WC gives KCsH2Cl4 (I422) an average electron effective mass of 0.44 m₀. DFT-PBEsol predicts that ZrGe2SiO8 (Cmmm) has an atomic volume of 10 Å^3/atom. DFT-r2SCAN gives AlIn2MnO6 (R3) a ΔHf of -2.2 eV per atom. LAK gives Sn2FeBa3O9 (P-3m1) (+1.6% uniaxial strain along [11-20]) a computed band gap of 0.0 eV. PET-OMat-S (machine-learned potential) gives AlNiMg2 (P63/mmc) (+0.75% uniaxial strain along [1-100]) an atomic volume of 17 Å^3/atom. DFT-PBEsol predicts that Co7Hf (P-6m2) has a bulk modulus B0 of 212 GPa. DFT-r2SCAN predicts that Ag6AsPO8 (R3) (-4.5% biaxial strain in the (10-10) plane, other dimensions held) (remark: doubtful) has an energy difference ΔE with respect to the unstrained lattice of 34.27 meV atom⁻¹. PET-OMat-S (machine-learned potential) gives In3AgNd (I4mm) (remark: without LO-TO splitting) an ω_max(Γ) of 195 1/cm. DFT-r2SCAN predicts that Sr4PdCuZn2 (P-62m) has a ΔHf of -0.3 eV per atom. DFT-r2SCAN gives Ag2CoSiTe4 (I-42m) an atomic volume of 29 Å^3/atom. HSE06@PBE gives zinc sulfide (P63mc) (+2% biaxial strain in the (0001) plane) a computed direct gap Eg,dir of 3.058 eV. In experiments on unstrained ZnS (sphalerite, F-43m), the band gap is 3.6 eV. DFT-HSE06 gives K2CaI4 (C2/m) (on the lattice of CaTl2I4) a computed band gap of 4.6 eV. DFT-PBEsol predicts that Zn2HgBeS3Se (Cm) has a ΔHf of -0.6 eV per atom. TPSS gives HfZr3O8 (I-42m) (+1.5% biaxial strain in the (100) plane) a median optical excitation energy of 8.101 eV, an energy difference ΔE with respect to the unstrained lattice of 5.833 meV atom⁻¹ and an average in-plane normal stress (+ tensile, − compressive) of 5.594 GPa. DFT-r2SCAN gives copper an elastic stiffness coefficient c44 of 91.16 GPa, a Poisson's ratio (Voigt–Reuss–Hill average) of 0.342, a vL (polycrystal) of 5.075 km/s, a S-wave velocity of the polycrystalline material of 2.490 km/s and a Debye characteristic temperature from elastic data of 369.0 K. When it is measured, the C44 is 75.3 GPa (fcc, single crystal, 298 K), the Poisson's ratio is 0.33 (polycrystal, cast), the longitudinal speed of sound is 5010 m/s, or 5.01 km/s (298 K, rolled), the transverse speed of sound is 2245 m/s, or 2.245 km/s (polycrystal, unstressed, polarised perpendicular to later stress axis, EMAR) and the Debye temperature is 315 K (fcc). PET-OMat-S (machine-learned potential) predicts that ZnMg2CdTe4 (Pmm2) (remark: without LO-TO splitting) has an ω_max(Γ) of 253 1/cm. DFT-PBEsol predicts that WMoLa2N6 (R3) has an E_onset (α = 10 μm⁻¹) of 1.594 eV, a R at 589 nm of 47.27 %, a n at 589 nm of 4.429, an extinction coefficient κ (λ = 589 nm) of 2.030, a n at 193 nm of 2.248 and an extinction coefficient κ (λ = 193 nm) of 1.455. DFT-PBEsol gives Cu2GeTe3 (Imm2) (-0.5% uniaxial strain along [001]) a density of states within about 0.2 eV of the Fermi energy of 0.177 states/eV per atom, an energy difference ΔE with respect to the unstrained lattice of 0.092 meV atom⁻¹ and an axial stress under uniaxial loading (tensile positive) of -0.186 GPa. HSEsol predicts that Ga2CoO6 (Pnnm) (spins ferromagnetic) has a largest local spin magnetic moment μ_spin of 0.786 μB. OFR2 gives NaH3NBr (P21) an average electron effective mass of 0.43 m₀. DFT-PBEsol gives HgCu2GeSeS2Te (Cm) (on the lattice of Cu2HgSiSeS2Te) a computed band gap of 0.0 eV. DFT-HSE06 gives Zr4Si2CN (P-3m1) an elastic stiffness coefficient c33 of 315.6 GPa, an elastic stiffness coefficient c44 of 136.4 GPa, a Poisson's ratio (Voigt–Reuss–Hill average) of 0.244, a vL (polycrystal) of 7.272 km/s, a S-wave velocity of the polycrystalline material of 4.231 km/s and a Debye characteristic temperature from elastic data of 559.1 K. mBJ gives Cd3SnS4 (Pm) an E_onset (α = 10 μm⁻¹) of 2.874 eV, a R at 589 nm of 20.52 %, a n at 589 nm of 2.656, an extinction coefficient κ (λ = 589 nm) of 0.035, a n at 193 nm of 1.913 and an extinction coefficient κ (λ = 193 nm) of 1.496. DFT-r2SCAN predicts that FeAc2NaO6 (Fm-3m) (remark: not the ground state) has an atomic volume of 13 Å^3/atom. rev-vdW-DF2 predicts that ZnTa2C (R-3m) has a ΔHf of -0.4 eV per atom. PET-OMat-S (machine-learned potential) gives Ag2Cu3Ru4 (Imm2) a frequency of the lowest Γ-point optical mode (negative values denote imaginary frequencies) of 87.31 1/cm. DFT-PBEsol predicts that ZnSn2Cd2Se5 (R3m) (at 3 GPa) has a computed band gap of 0.0 eV. OFR2 predicts that Pd2AsTe (P-6m2) has a density of states within about 0.2 eV of the Fermi energy of 0.539 states/eV per atom and a ⟨vF⟩ of 5.759 10⁵ m/s. DFT-PBEsol predicts that TlPbCl3 (Pnma) (on the lattice of TlPbBr3) (remark: doubtful: a control may not isolate what it is meant to, or may not be quite as described) has a harmonic average of the effective mass of holes over crystal directions of 1.009 m₀. SOGGA11 gives MnGaCu2Se4 (Fmm2) a magnetic moment of 0.5 μB per atom. TM predicts that Ni3RuSi2 (P-6m2) has a density of states within about 0.2 eV of the Fermi energy of 0.606 states/eV per atom. CHGNet 0.3.0 (machine-learned potential) gives Mn2La3O7 (I4/mmm) a frequency of the lowest Γ-point optical mode (negative values denote imaginary frequencies) of -191.0 1/cm.